When Ca on Zr's site next to Ta on Zr's site in monoclinic ZrO2 (P21/c) (charge 0, spin 1/2, about C1 symmetry, nucleus: Zr with 7 O at 2.07 to 2.22 Å, 2.22 Å from the atom with the most spin) is calculated with PBEsol on HSE06 geometries (remark: this charge is never the stable one), the ⁹¹Zr quadrupole coupling constant C_Q is -29.2 MHz and the net unpaired spin inside the atomic Voronoi polyhedron is -0.011 electrons.